First-principles data

[r²SCAN] Ba2ZrNbO6 [Fm-3m], Sb substituting for Nb, 1 in 4 (remark: doubtful: it includes the strain energy of another functional's geometry): substitution energy = 4.61 eV
[GGA-PBE] Y₂Ga₂AlInN₆ [No. 1], neutral N vacancy (site 4 of 6), 36-atom cell: mean outward shift of the defect site's first shell of neighbours = -0.067 Å, largest shift of a host atom = 0.200 Å